## FeHfMnTi in No. 99
r²SCAN results
slope of ln(magnetic moment) vs. ln(volume): 1.74
hydrostatic bulk modulus: 92.5 GPa

## FeTa3W2 in No. 123
r²SCAN results
slope of ln(magnetic moment) vs. ln(volume): 3.19
hydrostatic bulk modulus: 235 GPa

## AlInO6Ru in No. 163
r²SCAN results
slope of ln(magnetic moment) vs. ln(volume): 0.06
hydrostatic bulk modulus: 177 GPa

## Pt6RhSc in No. 123
r²SCAN results
slope of ln(magnetic moment) vs. ln(volume): 2.55
hydrostatic bulk modulus: 234 GPa